Computed values

According to hybrid DFT (HSE06), a nearest-neighbor Lu_Hf–Li_i pair in monoclinic HfO2 (#14) (charge +1, spin 1/2, about C1 symmetry, nucleus: O with 1 Li at 1.80 Å, 2 Hf at 2.05 to 2.16 Å and 1 Lu at 2.21 Å, 2.82 Å from the atom with the most spin) (remark: the sign means little, as η is near 1) has a quadrupolar coupling constant χ of oxygen-17 of 0.91 MHz and an EFG asymmetry parameter η of 0.93.